Y4Ga2N [I4/mmm]
functional: PET-MAD-S 1.6 (machine-learned potential)
bulk modulus K: 75 GPa

Pb2GeSn [P3m1]
functional: HSE03
calculated electronic band gap: 0.00 eV